First-principles data

| Compound | System | Functional | Remark | Tensile surface stress along the 5.08 Å in-plane lattice vector (compression negative) [N/m] | Surface stress in the in-plane direction orthogonal to the 5.08 Å edge of the surface cell (positive values tensile) [N/m] | Absolute shear surface stress along the 5.08 Å lattice vector [N/m] |
|---|---|---|---|---|---|---|
| substrate-free ZrO2 film with a thickness of 8 cation layers, cut parallel to the (110) plane of the polar Pca21 crystal | top and bottom surfaces each with 1 NH replacing oxygen per 37 Å² cell, polar direction c | r2SCAN+rVV10 | not checked against measurements | -2.71 | 0.45 | 0.02 |